Calculated properties

HSE06@PBE predicts that a sheet of Sb<sub>2</sub>SeTe<sub>2</sub> has a calculated energy gap of 1.18 eV.

PBEsol gives Mg<sub>3</sub>Sb<sub>2</sub>P<sub>4</sub> in P-43m a density of states within about 0.4 eV of the Fermi energy of 0.251 states/eV per atom.

r²SCAN+D3(BJ) gives a sheet of Bi<sub>2</sub>Se<sub>2</sub>Te (2L, θ = 180°, Se atop Se) a unit cell dimension a of 4.215 angstrom, a mean nearest-neighbour (NN) spacing of 2.938 angstrom, a thickness between the outermost atoms of 18.29 angstrom and a vertical separation of the two layer centers of 11.01 angstrom.

LDA predicts that a sheet of GeSb2Se4 (two layers, parallel, Se over Ge) (remark: doubtful) has a work function Φ of 5.73 eV.

r²SCAN predicts that ordered ZnTe<sub>0.25</sub>S<sub>0.25</sub>Se<sub>0.5</sub> in P3m1 (superlattice with 3/3 periodicity) has a calculated energy gap of 0.86 eV.

PBE+D3(BJ) predicts that a sheet of CaCl2 (two layers, parallel, Cl over Ca) has a VBM depth below vacuum of 8.02 eV.

HSE06+D3(BJ) predicts that a sheet of Bi2S3 (two layers, parallel, S over S) has a VBM depth below vacuum of 6.68 eV.

PBE gives ordered NiSe<sub>0.5</sub>S<sub>0.5</sub> in P-3m1 (superlattice with 4/4 periodicity) a density of 6.558 g/cc, a mean nearest-neighbour (NN) spacing of 2.438 angstrom, a unit cell dimension a of 3.569 angstrom, a unit-cell parameter c of 20.97 angstrom, a mean bond length at the S site for 6-fold coordination of 2.416 angstrom and a mean bond length at the Se site for 6-fold coordination of 2.469 angstrom.

r²SCAN predicts that a sheet of molybdenum(IV) selenide has a VBM depth below vacuum of 5.49 eV.

PBE+D3(BJ) predicts that a sheet of ordered In<sub>0.5</sub>Ga<sub>0.5</sub>S (2L, θ = 180°, S atop S) has a unit cell dimension a of 3.722 angstrom, a mean nearest-neighbour (NN) spacing of 2.446 angstrom, a thickness between the outermost atoms of 13.54 angstrom and a vertical separation of the two layer centers of 8.587 angstrom.

HSEsol gives ordered Ge<sub>0.5</sub>Sn<sub>0.5</sub>O<sub>2</sub> in P2<sub>1</sub>/m a calculated energy gap of 3.04 eV.

PBEsol+SOC gives Pd<sub>3</sub>CoSeSTe<sub>2</sub> in P3m1 (superlattice with 1/1 periodicity) a density of states within about 0.4 eV of the Fermi energy of 0.702 states/eV per atom.

AM05 predicts that ordered Mo<sub>0.5</sub>W<sub>0.5</sub>N in P-3m1 (superlattice with 1/1 periodicity) has a density of states within about 0.4 eV of the Fermi energy of 0.460 states/eV per atom.

LDA (VWN) gives LiMg in P-6m2 (superlattice with 3/3 periodicity) a density of states within about 0.4 eV of the Fermi energy of 0.426 states/eV per atom.

PBE predicts that In3AlP4 in Amm2 has a hole effective mass (harmonic mean over directions) of 0.176 m0.

PET-OMAD-S (machine-learned potential) predicts that Hf<sub>4</sub>CN<sub>3</sub> in C2/m has a cell volume per atom of 11.6 A^3/atom.